formula & symmetry & system & method & result \\
\hline
Sr4Sb2O & I4mm & (100) surface, 9.9 Å film & AM05 & E$_{vac}$ − E$_{VBM}$ 2.14 eV \\
YSc$_{4}$Pd$_{5}$(1 0 1) & P4/mmm, no. 123 & thickness t = 9.8 Å & HSE06 hybrid DFT & work function φ 3.59 eV \\
HfNb2CN2 & I4mm & (110) surface, 8.9 Å film & r2SCAN meta-GGA & calculated band gap 0.00 eV \\
Ti$_{4}$Rh$_{5}$Al(1 0 1) & P4/mmm, no. 123 & thickness t = 5.7 Å & r2SCAN meta-GGA & ⟨d$_{NN}$⟩ 2.485 Å; distance between the top and bottom atomic planes of the slab 5.178 Å; closest atom–atom distance 2.428 Å \\